First-principles data

Q: What does DFT (r2SCAN) give for Co grain-boundary diffusion in the (20-21)[1-210] symmetric tilt GB of HCP Ru (remark: this method missed its lab check)?
A: The energy of the substitutional Co above the most stable state of Co there is 0.00 eV and the energy of the pair of substitutional Co and a vacancy on Ru sites above the most stable state of Co there is 1.86 eV.